Calculated properties

At the optB88-vdW//rev-vdW-DF2 level, the reaction CH3OH* → CH3* + OH* on Ru(10-15) precovered with 2.2 tmm per nm² (1.35 nm² cell, tmm: trimethylenemethane) (remark: the same calculation in rev-vdW-DF2 missed its lab check on clean surfaces' barriers; the layer rearranges into a lower form than its reference; the layer has a lower arrangement that the search missed; counts from the reactant's rearranged layer; the search may have missed a lower arrangement of the layer) shows a transition-state energy relative to the adsorbed reactant of 1.44 eV.